Relaxed structures from a DFT study of these cases:
- W in place of one Ti atom 0.4 Å below the Si/Ti-terminated TiSi(210) surface; axes b < c < a
- W in place of one Ti atom 0.8 Å below the Si/Ti-terminated TiSi(210) surface; axes b < c < a
- W in place of one Ti atom 3.1 Å below the Si/Ti-terminated TiSi(210) surface; axes b < c < a
- W in place of one Ti atom 5.1 Å below the Si/Ti-terminated TiSi(210) surface; axes b < c < a

They can include metastable forms, forms that only their symmetry keeps from distorting, and reference structures, such as a clean host or a free molecule. Many lattices were held, and may come from another functional. Learned potentials proposed many of the starting structures, and made any amorphous part.

A slab (40 Si, 39 Ti and 1 W atoms), relaxed in rev-vdW-DF2 with the first 24 atoms held:
80
Lattice="10.9641 0 0 -4.5495 8.8918 0 0 0 24" pbc="T T F"
Si 2.249 3.132 5.5
Si 7.063 4.437 5.5
Si -0.026 7.578 5.5
Si 4.788 8.883 5.5
Ti 0.701 1.08 5.642
Ti 4.493 4.382 5.642
Ti -1.574 5.526 5.642
Ti 2.218 8.828 5.642
Ti 3.853 1.25 6.136
Ti 8.75 2.393 6.136
Ti 1.578 5.696 6.136
Ti 6.475 6.839 6.136
Si 6.18 2.338 6.278
Si 0.03 3.644 6.278
Si 3.905 6.785 6.278
Si -2.245 8.089 6.278
Si -0.157 1.901 7.926
Si 4.657 3.206 7.926
Si -2.432 6.347 7.926
Si 2.382 7.652 7.926
Ti 2.087 3.151 8.068
Ti 6.984 4.295 8.068
Ti -0.188 7.597 8.068
Ti 4.709 8.741 8.068
Ti 1.442 0.029 8.575
Ti 6.348 1.151 8.575
Ti -0.833 4.474 8.578
Ti 4.075 5.595 8.57
Si 3.769 1.111 8.696
Si 8.59 2.405 8.697
Si 1.495 5.56 8.695
Si 6.316 6.852 8.697
Si 8.409 0.677 10.368
Si 2.263 1.977 10.367
Si 6.137 5.124 10.367
Si -0.013 6.423 10.37
Ti -0.315 1.92 10.494
Ti 4.592 3.062 10.494
Ti -2.587 6.368 10.496
Ti 2.307 7.514 10.493
Ti 7.749 3.24 10.97
Ti 1.684 4.389 10.973
Ti 5.478 7.691 10.969
Ti -0.595 8.834 10.971
Si 6.198 1.19 11.145
Si -0.889 4.325 11.146
Si 3.924 5.652 11.134
Si -3.163 8.769 11.142
Si 3.735 3.877 12.719
Si -0.145 0.768 12.76
Si -2.427 5.21 12.761
Si 1.466 8.323 12.759
Ti 8.234 0.705 12.967
Ti 2.189 1.812 12.963
Ti 5.954 5.153 12.958
Ti -0.088 6.259 12.968
Ti 5.312 1.996 13.44
Ti -0.749 3.153 13.437
Ti 3.054 6.44 13.426
Ti -3.023 7.596 13.434
Si 7.619 3.142 13.536
Si 1.529 4.329 13.524
Si 5.351 7.597 13.537
Si -0.742 8.772 13.543
W 3.592 3.881 15.164
Ti -0.196 0.631 15.272
Ti -2.498 5.071 15.273
Ti 1.317 8.343 15.272
Si 1.324 2.725 15.438
Si 6.172 3.901 15.426
Si 3.917 8.345 15.444
Si -0.968 7.157 15.456
Ti 2.951 0.83 15.677
Ti 7.862 1.896 15.679
Ti 0.682 5.253 15.677
Ti 5.59 6.329 15.662
Si 5.222 1.845 16.103
Si -0.93 3.182 16.107
Si 2.998 6.205 16.084
Si -3.208 7.622 16.105

A slab (40 Si, 39 Ti and 1 W atoms), relaxed in rev-vdW-DF2 with the first 24 atoms held:
80
Lattice="10.9641 0 0 -4.5495 8.8918 0 0 0 24" pbc="T T F"
Si 2.249 3.132 5.5
Si 7.063 4.437 5.5
Si -0.026 7.578 5.5
Si 4.788 8.883 5.5
Ti 0.701 1.08 5.642
Ti 4.493 4.382 5.642
Ti -1.574 5.526 5.642
Ti 2.218 8.828 5.642
Ti 3.853 1.25 6.136
Ti 8.75 2.393 6.136
Ti 1.578 5.696 6.136
Ti 6.475 6.839 6.136
Si 6.18 2.338 6.278
Si 0.03 3.644 6.278
Si 3.905 6.785 6.278
Si -2.245 8.089 6.278
Si -0.157 1.901 7.926
Si 4.657 3.206 7.926
Si -2.432 6.347 7.926
Si 2.382 7.652 7.926
Ti 2.087 3.151 8.068
Ti 6.984 4.295 8.068
Ti -0.188 7.597 8.068
Ti 4.709 8.741 8.068
Ti 1.444 0.029 8.569
Ti 6.354 1.151 8.58
Ti -0.834 4.475 8.573
Ti 4.071 5.595 8.571
Si 3.77 1.113 8.696
Si 8.59 2.406 8.699
Si 1.491 5.556 8.694
Si 6.313 6.852 8.692
Si 8.403 0.672 10.378
Si 2.253 1.976 10.365
Si 6.126 5.122 10.359
Si -0.017 6.425 10.365
Ti -0.324 1.923 10.496
Ti 4.579 3.066 10.495
Ti -2.597 6.366 10.489
Ti 2.31 7.51 10.497
Ti 7.745 3.239 10.963
Ti 1.669 4.386 10.968
Ti 5.465 7.681 10.965
Ti -0.595 8.836 10.973
Si 6.184 1.194 11.139
Si -0.897 4.325 11.135
Si 3.911 5.63 11.137
Si -3.175 8.767 11.132
Si -0.16 0.759 12.748
Si -2.43 5.219 12.746
Si 1.454 8.322 12.748
Si 3.723 3.871 12.751
W 8.218 0.714 12.98
Ti 2.167 1.808 12.957
Ti 5.938 5.155 12.95
Ti -0.089 6.256 12.957
Ti 5.317 1.991 13.433
Ti -0.766 3.144 13.422
Ti 3.04 6.441 13.427
Ti -3.048 7.6 13.43
Si 7.608 3.159 13.51
Si 1.523 4.328 13.543
Si 5.324 7.6 13.533
Si -0.752 8.781 13.541
Ti -0.23 0.617 15.252
Ti 3.593 3.891 15.26
Ti -2.482 5.062 15.251
Ti 1.33 8.349 15.254
Si 1.297 2.711 15.441
Si 6.181 3.898 15.432
Si -0.966 7.166 15.438
Si 3.909 8.338 15.473
Ti 7.862 1.864 15.602
Ti 2.934 0.813 15.687
Ti 0.65 5.252 15.686
Ti 5.585 6.339 15.655
Si 5.24 1.817 16.097
Si -0.951 3.162 16.09
Si 2.958 6.254 16.095
Si -3.213 7.62 16.097

A slab (40 Si, 39 Ti and 1 W atoms), relaxed in rev-vdW-DF2 with the first 24 atoms held:
80
Lattice="10.9641 0 0 -4.5495 8.8918 0 0 0 24" pbc="T T F"
Si 2.249 3.132 5.5
Si 7.063 4.437 5.5
Si -0.026 7.578 5.5
Si 4.788 8.883 5.5
Ti 0.701 1.08 5.642
Ti 4.493 4.382 5.642
Ti -1.574 5.526 5.642
Ti 2.218 8.828 5.642
Ti 3.853 1.25 6.136
Ti 8.75 2.393 6.136
Ti 1.578 5.696 6.136
Ti 6.475 6.839 6.136
Si 6.18 2.338 6.278
Si 0.03 3.644 6.278
Si 3.905 6.785 6.278
Si -2.245 8.089 6.278
Si -0.157 1.901 7.926
Si 4.657 3.206 7.926
Si -2.432 6.347 7.926
Si 2.382 7.652 7.926
Ti 2.087 3.151 8.068
Ti 6.984 4.295 8.068
Ti -0.188 7.597 8.068
Ti 4.709 8.741 8.068
Ti 1.428 0.023 8.58
Ti 6.355 1.142 8.575
Ti -0.835 4.473 8.577
Ti 4.075 5.604 8.582
Si 3.763 1.11 8.693
Si 8.591 2.402 8.696
Si 1.492 5.556 8.691
Si 6.317 6.841 8.688
Si 8.414 0.66 10.367
Si 2.259 1.981 10.362
Si 6.14 5.111 10.363
Si -0.014 6.42 10.364
Ti -0.315 1.911 10.486
Ti 4.586 3.068 10.493
Ti -2.591 6.357 10.494
Ti 2.316 7.502 10.493
Ti 7.76 3.229 10.977
Ti 1.689 4.396 10.967
W 5.479 7.68 10.961
Ti -0.6 8.826 10.965
Si 6.195 1.186 11.139
Si -0.879 4.318 11.138
Si 3.928 5.628 11.142
Si -3.16 8.764 11.138
Si -0.142 0.764 12.747
Si 1.466 8.315 12.75
Si 3.751 3.869 12.76
Si -2.41 5.197 12.755
Ti 2.185 1.799 12.947
Ti 8.233 0.7 12.95
Ti 5.968 5.154 12.956
Ti -0.083 6.252 12.956
Ti 5.335 1.984 13.437
Ti -0.744 3.143 13.427
Ti 3.059 6.438 13.424
Ti -3.027 7.583 13.414
Si 7.628 3.144 13.543
Si 1.543 4.33 13.537
Si 5.353 7.597 13.528
Si -0.74 8.773 13.537
Ti -0.205 0.619 15.24
Ti 3.606 3.896 15.265
Ti -2.475 5.069 15.26
Ti 1.33 8.347 15.258
Si 1.318 2.711 15.434
Si 6.192 3.905 15.447
Si -0.954 7.16 15.439
Si 3.913 8.353 15.431
Ti 2.953 0.813 15.684
Ti 7.879 1.894 15.682
Ti 0.677 5.256 15.679
Ti 5.603 6.339 15.65
Si 5.253 1.819 16.104
Si -0.921 3.173 16.097
Si 2.978 6.266 16.09
Si -3.199 7.621 16.083
